Calculated properties

InGaTe2 [R-3m], (11-20) surface, 8.4 Å film
functional: SCAN
DOS near EF (about ±0.2 eV): 0.351 states/eV per atom

TaSnSe4 [P2/m]
functional: rev-vdW-DF2
DOS near EF (about ±0.2 eV): 0.428 states/eV per atom

iridium, (111) facet, thickness t = 8.9 Å
functional: GGA-PBE
DOS near EF (about ±0.2 eV): 1.069 states/eV per atom

bcc iron, (111) facet, thickness t = 5.6 Å
functional: WC
DOS near EF (about ±0.2 eV): 1.498 states/eV per atom
spin polarisation in the vicinity of the Fermi level: 10.10 %
maximum atom-resolved spin moment: 2.621 Bohr magnetons

SrAl₄, slab cut parallel to the (100) plane, thickness ≈ 9 Å, Ba substituted for the outermost Sr
functional: RPBE
remark: doubtful
DOS near EF (about ±0.2 eV): 0.438 states/eV per atom

TiTaC₂ [R3̄m], (101̄0) facet, thickness t = 5.4 Å
functional: GGA-PBEsol
DOS near EF (about ±0.2 eV): 0.642 states/eV per atom

ordered Hf₀.₅Zr₀.₅Si [Pmc2₁], (010) facet, thickness t = 15.9 Å
functional: GGA-PBEsol
DOS near EF (about ±0.2 eV): 0.572 states/eV per atom

TiSeTe [P3m1], atomically thin sheet, 2-layer slab
functional: PBE+D3(BJ)
DOS near EF (about ±0.2 eV): 0.426 states/eV per atom

FeW₃ [Fm3̄m]
functional: GGA-PBEsol
DOS near EF (about ±0.2 eV): 0.610 states/eV per atom
average electron speed at the Fermi level: 3.008 10⁵ m/s
spin polarisation in the vicinity of the Fermi level: 21.65 %
G_VRH: 118.5 GPa
modulus of elasticity (Hill average): 312.6 GPa
elastic stiffness constant C11: 411.5 GPa

Au, (111) film, about 12 Å thick, with Ag for the outermost Au
functional: GGA-PBEsol
remark: doubtful
DOS near EF (about ±0.2 eV): 0.288 states/eV per atom

RhCo, slab cut parallel to the (001) plane, ~8 Å thick ({10-11} of the parent hexagonal lattice), outermost Co replaced by Ni
functional: GGA-PBEsol
DOS near EF (about ±0.2 eV): 1.502 states/eV per atom
spin polarisation in the vicinity of the Fermi level: -25.52 %
maximum atom-resolved spin moment: 1.880 Bohr magnetons

PdPb₂Sn₂ [P2/c], (100) facet, thickness t = 12.0 Å
functional: GGA-PBE
remark: doubtful
DOS near EF (about ±0.2 eV): 0.474 states/eV per atom

HfMoN₂ [P6̄m2], (112̄0) facet, thickness t = 7.4 Å
functional: GGA-PBEsol
DOS near EF (about ±0.2 eV): 0.666 states/eV per atom

YNiC₂ [Amm2]
functional: DFT-LDA
DOS near EF (about ±0.2 eV): 0.328 states/eV per atom
average electron speed at the Fermi level: 3.498 10⁵ m/s

rhodium, slab cut parallel to the (111) plane, thickness ≈ 9 Å, Co substituted for the outermost Rh
functional: revPBE
DOS near EF (about ±0.2 eV): 1.539 states/eV per atom
spin polarisation in the vicinity of the Fermi level: -30.30 %
maximum atom-resolved spin moment: 2.049 Bohr magnetons

PdAl₂ [Fm3̄m], (111) facet, thickness t = 13.7 Å
functional: GGA-PBE
DOS near EF (about ±0.2 eV): 0.409 states/eV per atom

Ti₄NbN₅ [I4/m], (100) facet, thickness t = 6.8 Å
functional: GGA-PBE
DOS near EF (about ±0.2 eV): 0.500 states/eV per atom

Ru₂PtCoAl₂ [P4mm]
functional: GGA-PBEsol
DOS near EF (about ±0.2 eV): 0.799 states/eV per atom
spin polarisation in the vicinity of the Fermi level: 17.67 %
maximum atom-resolved spin moment: 1.330 Bohr magnetons

TaMoCN [P6̄m2], (112̄0) facet, thickness t = 10.8 Å
functional: GGA-PBEsol
DOS near EF (about ±0.2 eV): 0.460 states/eV per atom

HfTaS₂Te₂ [P2/m]
functional: optB86b-vdW
DOS near EF (about ±0.2 eV): 0.494 states/eV per atom

WRuO₄, slab cut parallel to the (100) plane, thickness ≈ 10 Å, indexed as {110} in the underlying tetragonal cell, Se substituted for the outermost O
functional: GGA-PBE
DOS near EF (about ±0.2 eV): 0.449 states/eV per atom
spin polarisation in the vicinity of the Fermi level: -29.31 %
maximum atom-resolved spin moment: 0.385 Bohr magnetons

orthorhombic nickel germanide [Pnma], (100) facet, thickness t = 5.3 Å
functional: GGA-PBE
remark: doubtful
DOS near EF (about ±0.2 eV): 0.656 states/eV per atom

VSnSe4 [P2/m], sheet, 1 layer
functional: PBE+D3(BJ)
DOS near EF (about ±0.2 eV): 0.502 states/eV per atom
spin polarisation in the vicinity of the Fermi level: 62.63 %
maximum atom-resolved spin moment: 0.960 Bohr magnetons

iron(II) sulfide [P4/nmm]
functional: DFT-LDA
DOS near EF (about ±0.2 eV): 0.531 states/eV per atom
average electron speed at the Fermi level: 3.213 10⁵ m/s

LiIrGa2 [Fm-3m], (110) surface, 6.4 Å film
functional: DFT-LDA
DOS near EF (about ±0.2 eV): 0.432 states/eV per atom

CuGaAl, (110) film, about 8 Å thick, with In for the outermost Al
functional: DFT-LDA
DOS near EF (about ±0.2 eV): 0.435 states/eV per atom

Pb2CGe [P63mc], (10-10) surface, 3.6 Å film
functional: GGA-PBE
DOS near EF (about ±0.2 eV): 0.181 states/eV per atom

CaSi2, (11-20) film, about 12 Å thick, with Sr for the outermost Ca
functional: GGA-PBEsol
DOS near EF (about ±0.2 eV): 0.221 states/eV per atom

HfTa₂C₃ [P3̄m1], (101̄0) facet, thickness t = 11.0 Å
functional: GGA-PBE
DOS near EF (about ±0.2 eV): 0.290 states/eV per atom

ZrVC₂ [R3̄m]
functional: r2SCAN meta-GGA
DOS near EF (about ±0.2 eV): 0.436 states/eV per atom
average electron speed at the Fermi level: 4.140 10⁵ m/s

W₅Mo [Cmmm], (010) facet, thickness t = 4.5 Å
functional: r2SCAN+SOC
DOS near EF (about ±0.2 eV): 0.896 states/eV per atom

HfTiN [Pmn2₁], (100) facet, thickness t = 7.8 Å
functional: DFT-LDA
DOS near EF (about ±0.2 eV): 0.799 states/eV per atom